- BiAg2IClF3 in P-1, no. 2: HSE06 heat of formation -1.45 eV per atom
- lithium scandium zirconium nitride Li2Sc3Zr5N9 in P2/m, no. 10: r2SCAN cell volume per atom 11.4 A^3/atom
- thallium scandium sulfide TlSc3S5 in Pnma, no. 62: r²SCAN+rVV10 cell volume per atom 22.7 A^3/atom
- beta-bismuth oxide, ion: O, by: vacancy, directions: 3: r²SCAN (on a learned potential's structures, which DFT didn't relax again where its forces were small, with any size correction from that potential's own relaxations) migration barrier Em for 3D O diffusion by the vacancy mechanism 0.82 eV